DFT results

Formula	Symmetry	Method	Magnetic moment [μ_B/atom]
Gd2Ta9Os9	I4/m	r2SCAN	0.68
monoclinic Cs₄Sb₂O₅	#8	r2SCAN+rVV10	0.00
tetragonal CuMn₂GaTe₄	#121	r2SCAN+rVV10	0.00
tetragonal Cs₂MoBr₂Cl₄	#139	r2SCAN+U+rVV10	0.00